First-principles data

Compound	Symmetry	Theory	zz component of the Zr electric-field-gradient tensor in its principal axis system [×10²¹ V/m²]	Quadrupole asymmetry parameter for zirconium	Zr quadrupolar coupling magnitude [MHz]	Highest ν$_{NQR}$(Zr) [MHz]	zz component of the Ni electric-field-gradient tensor in its principal axis system [×10²¹ V/m²]	Quadrupole asymmetry parameter for nickel
Zr3Ni2AuZn3	P-62m	r²SCAN	2.55	0.27	10.8	3.21	6.89	0.00